First-principles data

GFN1-xTB (tight binding) gives InAl₃P₂As₂ (Pmm2, No. 25) a cell volume per atom of 22.7 Å3/atom.

MS2 predicts that Ta₂O₅ (C2/m, No. 12) (started as C2/m) has a calculated energy band gap of 2.34 eV. Experiment gives Ta2O5 (phase not stated) a band gap of 4.0 eV (n-type).